{"compound": "MgSnC2O6", "space_group": "R-3", "method": "r2SCAN meta-GGA", "density [g/cm³]": 3.83, "energy above competing phases [meV/atom]": 101, "cohesive energy [eV/atom]": 5.49}
{"compound": "delafossite RhCuO2", "space_group": "R-3m", "method": "r2SCAN meta-GGA", "density [g/cm³]": 7.04, "energy above competing phases [meV/atom]": -50, "cohesive energy [eV/atom]": 4.56}
{"compound": "Li6GaSi", "space_group": "Cm", "method": "r2SCAN meta-GGA", "density [g/cm³]": 1.89, "energy above competing phases [meV/atom]": 17, "cohesive energy [eV/atom]": 2.38, "states at Fermi level [per eV per atom]": 0.14}
{"compound": "pyrite-type manganese ditelluride", "space_group": "Pa-3", "method": "r2SCAN+rVV10", "density [g/cm³]": 6.28, "energy above competing phases [meV/atom]": 5, "cohesive energy [eV/atom]": 3.23, "states at Fermi level [per eV per atom]": 0.05, "measured": "density 6.15 g/cm³ (from lattice constant)"}